Calculated properties

LiCu₄Cd₁₀Ga₅S₂₀ (I4̄, #82) by HSE => computed band gap with spin-orbit coupling 1.93 eV
LaTaO4 (Pbcm) by HSE => computed band gap with spin-orbit coupling 4.19 eV
Zn8Ge6IrNbO24 (P-1) by r²SCANh => computed band gap with spin-orbit coupling 1.59 eV, energy above competing phases 124 meV/atom
Cr22VReO72 (Pm) by HSE => computed band gap with spin-orbit coupling 2.01 eV